DFT results

When B1 NZr is calculated with GGA-PBE (remark: doubtful), the mean nearest-neighbour (NN) spacing is 2.292 Å and the mean bond length between the Zr site and its 6 nearest neighbours is 2.292 Å.
We ran GGA-PBE on MoNTi [Imma, orthorhombic] (+1% strain applied along the [010] axis) and found that its density of states within about 0.2 eV of the Fermi energy is 0.605 states/eV per atom.
When B₂MnNa₂O₆ [R3̄, rhombohedral] is calculated with r²SCAN, the net magnetic moment μ is 0.27 μ_B/atom.
When O₂Ti [Fd3̄m, cubic] is calculated with GFN1-xTB (tight binding) (remark: doubtful), the hole conductivity effective mass (directional harmonic mean) is 2.283 mₑ. As measured, O2Ti (anatase, I41/amd) has a hole mass of 0.8 m_e (298 K).
We ran LAK on Au₅Sb [R32, rhombohedral] (remark: doubtful: it includes the strain energy of another functional's geometry) and found that its ΔHf is 0.20 eV atom⁻¹.
When BaO₆PbZr₂ [P4/mmm, tetragonal] is calculated with GGA-PBEsol, the ΔHf is -2.96 eV atom⁻¹.
When TiVC2 [R-3m] (+2% biaxial strain in the (11-20) plane, other dimensions held) is calculated with GGA-PBE, the calculated VBM–CBM gap is 0.00 eV.
We ran PET-OMat-S (machine-learned potential) on GaInO₃ [R3̄, rhombohedral] (-1.6% strain applied along the [11̄00] axis) and found that its strain energy is 1.986 meV/atom and its axial stress under uniaxial loading (tensile positive) is -3.372 GPa.
We ran GGA-PBEsol on Al₄CuRh [I422, tetragonal] (+2% strain applied along the [001] axis) and found that its axial stress under uniaxial loading (tensile positive) is 3.069 GPa.
When C₂LiNa [C2, monoclinic] is calculated with GGA-PBE, the electron effective mass m* is 0.92 mₑ.
When Cd₃HgSTe₃ [Pm, monoclinic] (+1% (100) biaxial strain) is calculated with Stillinger-Weber (force field), the strain energy is 1.685 meV/atom and the half-trace of the in-plane stress tensor (compression negative) is 0.856 GPa.
When Cu₅Ni [C2/m, monoclinic] (+2% (001) biaxial strain) is calculated with r²SCAN, the cell volume per atom is 11.6 Å³ per atom.
We ran GGA-PBE on zinc-blende CSn (at p = 8 GPa) and found that its cell volume per atom is 15.6 Å³ per atom.
When Ni₃Pd [Fm3̄m, cubic] (at p = 8 GPa) is calculated with GGA-PBE, the calculated VBM–CBM gap is 0.00 eV.
We ran GGA-PBE on CoFe [Cmmm] (at 8 GPa) and found that its net magnetic moment μ is 2.16 μ_B/atom. Measurements on CoFe (CsCl type (B2), Pm-3m) at ambient pressure find a saturation moment per atom of 2.35 μB (atomically ordered).
We ran GGA-PBE on a 2D slab of Cl₆MnTi (-2.4% in-plane biaxial strain) and found that its CBM depth below vacuum is 5.45 eV.